DFT results

compound	space group	system	functional	result
Pt2Ge	P31m	neutral germanium vacancy (VGe) (site 1 of 2), 27 atoms per supercell	AM05	density of electronic states g(E) within roughly 0.4 eV on either side of the Fermi level 0.406 states/eV per atom
AuAlGa	F-43m	(110) face, d_slab = 4.3 Å	PBEsol+D3(BJ)	calculated electronic band gap 0.0 eV
ZrTiPd2Si4	Pm	silicon-site bismuth (BiSi) (site 1 of 4), 1 out of 16	PBE	density of electronic states g(E) within roughly 0.4 eV on either side of the Fermi level 0.393 states/eV per atom
ScHgGaO4	R3m	(11-20) surface, 5.0 Å film	PBE	E_vac − E_VBM 6.3 eV